r2SCAN run on orthorhombic K5GeAs3 [Pnma] finished: volume = 33.2 Å³ per atom